Simulation summary

Formula, System, Theory, Remark, Equilibrium charge state for EF = E_VBM of a-In3GaZn2O8 [e], Stable charge state at the CBM of amorphous In3GaZn2O8 [e]
O vacancy with 2 added H atoms near the amorphous Al2O3/amorphous In3GaZn2O8 interface, 6.7 Å into the amorphous In3GaZn2O8 from interface 2, TASK, one site in one model; shallow levels aren't counted; the passivant doesn't stay bonded at the defect; the defect moves or rebonds away from this site, 4, 2
O vacancy with 2 added H atoms near the amorphous HfO2/amorphous In3GaZn2O8 interface, 0.1 Å into the amorphous HfO2 from interface 1, HISS, one site in one model; shallow levels aren't counted; the passivant doesn't stay bonded at the defect; a nearby site is lower; a lower state of another sort isn't counted, 4, 2